{"compound": "Sc3BO6", "space_group": "Cmc21", "method": "HSE06", "calculated band gap [eV]": 5.63}
{"compound": "KFe2(PO4)2", "space_group": "No. 14", "method": "HSE06", "calculated band gap [eV]": 1.74}
{"compound": "C14H18Cl2CrN2", "space_group": "P-1", "method": "HSE06", "calculated band gap [eV]": 3.88}
{"compound": "Gd3NbO7", "space_group": "Cmcm", "method": "HSE06", "calculated band gap [eV]": 4.31}
{"compound": "Rb2AgPBr6", "space_group": "Fm-3m", "method": "HSE06", "calculated band gap [eV]": 0.96}
{"compound": "Ba6Pt2HI3", "space_group": "No. 12", "method": "r²SCAN+rVV10", "calculated band gap [eV]": 0.00}
{"compound": "AuAsTeO6", "space_group": "No. 163", "method": "HSE06", "calculated band gap [eV]": 0.73}
{"compound": "C17H20O2", "space_group": "No. 2", "method": "HSE06", "calculated band gap [eV]": 3.80}
{"compound": "Rb2GdErS4", "space_group": "No. 164", "method": "HSE06", "remark": "4f levels left out", "calculated band gap [eV]": 3.25}
{"compound": "Np(BF4)3", "space_group": "No. 176", "method": "r2SCAN", "calculated band gap [eV]": 2.19}
{"compound": "NiSbP", "space_group": "No. 198", "method": "HSE06", "calculated band gap [eV]": 0.00}
{"compound": "Ca3RuGa3Ge2", "space_group": "P-62m", "method": "r2SCAN", "calculated band gap [eV]": 0.00}